Simulation summary

gaseous In2(C10H22N2O2)(iPr)4 (C10H22N2O2 has SMILES CC(C)(C)N([O-])CCN([O-])C(C)(C)C), from the crystal with space group P21/c, 4 formula units per primitive cell, hypothetical packing copied from the Ga analogue; rev-vdW-DF2; electric dipole moment: 4.04 D; mean In–O bond distance: 2.157 Å; mean In–C bond distance: 2.217 Å; mean In–N bond distance: 2.354 Å
gaseous La2(C5H4Me)4(OiPr)2, from the crystal with space group P21/c, 2 formula units per primitive cell, hypothetical packing copied from the Y analogue; rev-vdW-DF2; electric dipole moment: 0.00 D; mean La–O bond distance: 2.390 Å; mean La–C bond distance: 2.832 Å; mean bridged La–La separation: 3.789 Å
gaseous CoCp(CO)(py), name: carbonyl(cyclopentadienyl)(pyridine)cobalt; ωB97M-V without VV10//ωB97X-D3(BJ) (remark: a ground state's spin is unsure); electric dipole moment: 6.45 D
gaseous Pt(OH)2(CO)2; ωB97X-D3(BJ); electric dipole moment: 4.18 D
gaseous Rh(CH3CH2O)Cl2; ωB97X-D3(BJ); electric dipole moment: 3.29 D
gaseous Nb(SiH3NC(CH3)3)(N(CH3)2)3(SiH3); ωB97X-D3(BJ); electric dipole moment: 3.96 D
gaseous Fe(C13H9)(C5H5) (C13H9 has SMILES c1ccc2c(c1)cc1cccc[c-]12), from the crystal with space group Cmc21, 2 formula units per primitive cell; rev-vdW-DF2; electric dipole moment: 0.34 D; lowest harmonic frequency: 11 cm⁻¹; mean Fe–C bond distance: 2.048 Å
gaseous RuO(CO)3; ωB97X-D3(BJ); electric dipole moment: 2.77 D
gaseous Ru(MeCp)I; ωB97X-D3(BJ); electric dipole moment: 4.77 D
gaseous Ni(SiH3)(dmap), dmap: 1-dimethylamino-2-propoxide; ωB97X-D3(BJ); electric dipole moment: 5.33 D
gaseous Pt(CH3S)Cl(CO)2; ωB97X-D3(BJ); electric dipole moment: 3.08 D
gaseous GaI3; ωB97X-D3(BJ); electric dipole moment: 0.01 D